DFT results

At the HSE06 ΔSCF on r²SCAN geometries level, Si-site P in hafnon (HfSiO4) (charge +1, atom: Hf with 8 O at 2.10 to 2.35 Å, 3.0 Å from the defect) (remark: such values missed their lab check, which had only other elements; the frozen core may make Hf's shifts 10 to 20% too large) shows a change in hafnium 4f binding energy from its perfect-crystal value of 0.48 eV. At the transition-state theory on HSE06-D3(BJ)//r²SCAN+rVV10 level, H2 adsorbed on amorphous Ta2O5 with 4.7 OH per nm², carrying the product of O-H* + MoO2Cl2 → O-MoO2Cl* + HCl (1.27 nm² cell, gas at 10 Pa) (remark: not checked against measurements; one patch of a glass that a learned potential made; the precursor's own reaction is doubtful; the reference surface relaxed to a lower form; the slab has a lower form) shows a log₁₀ of the equilibrium fractional surface coverage of the undissociated molecule at 250 °C, reactions excluded of -7.6. At the HSE06-D3(BJ)//r²SCAN+rVV10 level, the reaction Hf(CH3)2* + 2 F* → Hf vacancy + HfF2(CH3)2(g) at a top Hf atom (originally bonded to 6 F) on amorphous HfF4 (1.39 nm² cell) (remark: not checked against measurements; one site of one small amorphous model) shows a desorption energy (E_des) of the etch product of 2.70 eV. According to HISS, a Si dangling bond (backed by two Si and one O) with added SH near the interface of HfO2 on Si(001) (0.5 Å into the silicon from its upper (001) interface with HfO2 (interface 1)) (remark: one site in one model; shallow levels aren't counted; a lower structure may be missing; the passivant also bonds to other atoms) has an equilibrium charge state for any Fermi level position in the Si gap of 0.00 e. At the DFT (LDA) level, polar o-Hf0.5Zr0.5O2 with 3.12% of the cations replaced by Ca and 1.56% of the O sites left vacant as compensation (0 GPa, Zr16Hf15CaO63 quasirandom supercell, single configuration, single domain, 1-axis on the long axis, 3-axis on the polarization vector as defined from cubic fluorite) (remark: not checked against measurements) shows a stiffness coefficient C44 of 86 GPa, a stiffness coefficient C55 of 88 GPa and a stiffness coefficient C66 of 123 GPa. According to r²SCAN+rVV10, CoCp2 adsorbed on hydroxylated monoclinic HfO2(-111), with 2.3 terminal OH, 2.3 bridging OH and 2.3 H2O per nm² (0.76 intact molecules per nm²) (remark: not checked against measurements) has an E_slab+ads − E_slab − E_ads,free of -0.84 eV. At the ωB97M-V/SMD//B3LYP-D4 with no outer waters level, [Al(C4H5NO4)(H2O)3]⁺ in aqueous solution (octahedral, singlet, ligand bound by 1 amine N and 2 carboxyl O; ligand, in any protonation state: iminodiacetate) shows an IAO net charge q(Al) of 1.49 e, an intrinsic atomic orbital charge on the iminodiacetate ligand of -1.15 e, a mean IAO partial charge on the H₂O ligands of 0.22 e and a q_IAO(most positive H) of 0.457 e. At the rev-vdW-DF2 level, Y adatom on free-standing monolayer InSe (remark: the same atoms are lower as another defect; not checked against measurements) shows a binding energy of the free neutral atom to the sheet (positive if bound) of 3.58 eV. At the DFT (r2SCAN) level, an N dangling bond (backed by two Si) near the interface of Si3N4 on Si(001) (0.1 Å into the amorphous Si3N4 from interface 2, Fermi level at the VBM of Si, against H2 molecules) (remark: one site in one model; not checked against measurements) shows an E^f (q = +1), H-passivated site as reference of 3.66 eV, an E^f (q = 0), H-passivated site as reference of 2.12 eV and an E^f (q = -1), H-passivated site as reference of 2.12 eV. According to ωB97X-D3(BJ), the first-order saddle point along the gas-phase silylation pathway from SiH2Cl2 + SiHCl3 to SiHCl2SiCl3 + H2 (on the S = 0 spin surface) has an incipient H–H bond length of 0.98 Å and a MBO(H–H) for the bond being formed of 0.39. At the transition-state theory on optB88-vdW//r²SCAN+rVV10 level, the reaction Co(CO)3(NO) → Co(CO)2(NO)* + CO on methylated amorphous SiO2 (a model of SiOCH), with 2.8 Si-CH3 and 1.4 OH per nm² (1.45 nm² cell, gas at 10 Pa) (remark: r2SCAN+rVV10 missed its lab check on sticking probabilities; one patch of a glass that a learned potential made; the slab may have a lower form) shows a common logarithm of the net per-site reaction rate in s⁻¹ at 150 °C, competition from other reactions ignored of -9.7, a common logarithm of the net per-site reaction rate in s⁻¹ at 250 °C, competition from other reactions ignored of -7.8, a common logarithm of the net per-site reaction rate in s⁻¹ at 350 °C, competition from other reactions ignored of -6.4 and a common logarithm of the net per-site reaction rate in s⁻¹ at 450 °C, competition from other reactions ignored of -5.4. At the transition-state theory on r²SCAN+rVV10 (no better than guessing on published processes) level, the initial uptake of bis(acetylacetonato)dioxomolybdenum with no inhibitor on Mo(110) (bare) versus β-phase Si3N4(0001) terminated by OH at 6.0 per nm² and NH at 6.0 per nm² (partial pressure of the precursor: 10 Pa) (remark: this method missed its lab check on sticking probabilities; first steps on ideal surfaces, not a film's selectivity; the slab has a lower form; this approach missed its lab check on selectivity; uptake on Mo(110) may be too high) shows a log₁₀ of the uptake-rate ratio of Mo(110) to hydroxylated Si3N4 at 150 °C of 0.2, a log₁₀ of the uptake-rate ratio of Mo(110) to hydroxylated Si3N4 at 250 °C of 1.1 and a log₁₀ of the uptake-rate ratio of Mo(110) to hydroxylated Si3N4 at 350 °C of 2.0. At the HSE06 (partly with r²SCAN force constants) + T-matrix and Boltzmann transport level, Si-site Pb in 3C-SiC (uncharged defects, concentration 1×10^20 cm^-3) (remark: the same calculation in r2SCAN missed its lab check; from a small supercell, whose images affect the defect strongly) shows an average phonon-defect scattering rate at 2 THz due to force-constant changes only of 0.023 ns⁻¹, an average phonon-defect scattering rate at 3 THz due to force-constant changes only of 0.15 ns⁻¹, an average phonon-defect scattering rate at 4 THz due to force-constant changes only of 0.76 ns⁻¹, an average phonon-defect scattering rate at 6 THz due to force-constant changes only of 11 ns⁻¹, an average phonon-defect scattering rate at 8 THz due to force-constant changes only of 84 ns⁻¹ and an average phonon-defect scattering rate at 12 THz due to force-constant changes only of 31 ns⁻¹. According to transition-state theory with Eckart tunneling on ωB97M-V//ωB97X-D3(BJ), the gas-phase protolysis SiCl4 + H2O → SiCl3OH + HCl (remark: this method missed its lab check on rates) has a log10 k at 100 °C (high-pressure limit, k in cm³ molecule⁻¹ s⁻¹) of -25.3, a log10 k at 200 °C (high-pressure limit, k in cm³ molecule⁻¹ s⁻¹) of -22.6, a log10 k at 300 °C (high-pressure limit, k in cm³ molecule⁻¹ s⁻¹) of -20.9 and a log10 k at 400 °C (high-pressure limit, k in cm³ molecule⁻¹ s⁻¹) of -19.6. At the DFT (r2SCAN) level, a single interstitial Mo atom in a-AlN (in the +4 charge state, mean over the most stable site of each cell) (remark: this method missed its lab check; a learned potential made the glass) shows a d_min(Mo–X), X = any neighbouring atom of 1.84 Å. According to B3LYP-D4/C-PCM, the second transition state in the aqueous cleavage of the Si-O bond of Si(OH)3-OZr(OH)3 (a cluster model of a silicate of Zr) by water (helped by H3PO4) (3 further explicit waters, etchant at 1 mol/L, associative path; at this point: H transfer) has a d(Si–O) for the bond to the leaving group of 1.709 Å and a magnitude of the imaginary frequency ν‡ of 627 cm-1. At the ωB97M-V//ωB97X-D3(BJ) level, gaseous RuFCl2 (name: dichlorofluororuthenium) shows an electronic energy of the S = 1/2 state relative to the S = 3/2 state of 0.42 eV. According to RPBE//rev-vdW-DF2, the dissociation of adsorbed BHF2 into adsorbed BF2 and H on Mo(111) (remark: no saddle was found on the path) has a peak energy of the proposed reaction pathway with respect to the adsorbed reactant of 0.15 eV and a barrier along the proposed path, relative to the gas-phase reactant of -0.45 eV. At the r²SCAN+rVV10//rev-vdW-DF2 level, Al(C2H5)Br2 adsorbate on Al-terminated γ-TiAl (110) (remark: the same calculation in rev-vdW-DF2 missed its lab check; the slab's lower magnetic state isn't used) shows a chemisorption or physisorption energy (negative if bound) of -1.99 eV and a ΔEf [Al(s), HBr(g), CH4(g), H2(g) reference] of -2.66 eV. At the ωB97X-D3(BJ) level, gaseous Ta(NEt)Br3⁺ (doublet, cation of: tribromo(ethylimido)tantalum) shows a lowest Hirshfeld atomic spin density among the Br atoms of 0.00 and a highest bromine atomic spin population (Hirshfeld) of 0.09. According to ωB97M-V//ωB97X-D3(BJ), the dissociation of MnBr⁻ into Mn and Br⁻ in the gas phase (remark: not checked against measurements) has a ΔE of dissociation at 0 K of 1.05 eV. At the ωB97X-D3(BJ) level, gaseous CH3C(O)OH shows a dipole moment μ of 1.77 D. According to TASK on r²SCAN geometries, Fd-3m Ge_(1−x)Al_x with x = 1.85% (8.1×10²⁰ substitutional Al atoms per cm³) (neutral dopants on a regular lattice, r2SCAN cell of the dopant-free crystal, SOC off, L valley used for the CBM) (remark: not checked against measurements) has an undoped-host Γ-valley offset EΓ − Ec of -0.077 eV, a Gamma-valley energy shift with respect to the CB edge due to doping of 0.021 eV, a height of the valley at 0.81 of the Γ-to-X distance above the bottom of the conduction band in the pure host of 0.439 eV and a doped-minus-undoped energy of the conduction valley at fraction 0.81 along Γ–X, each referenced to its own band edge of -0.029 eV. According to PBEsol on r²SCAN geometries, Al-site Ni in Al3Sc [Pm-3m] (rich limits from the elemental reference phases or the onset of spontaneous vacancy formation, neglecting secondary compound phases) (remark: not checked against measurements) has a Ni impurity formation energy in the Al-rich limit, referenced to bulk Ni of -0.25 eV and a Ni impurity formation energy in the Sc-rich limit, referenced to bulk Ni of -0.88 eV.